## Cd3TeO6 (P21/c), +1% biaxial strain in the (001) plane
PET-MAD-S 1.6 (machine-learned potential) results
E_strain: 1.658 meV per atom
average in-plane stress (σxx + σyy)/2 (tensile > 0): 2.121 GPa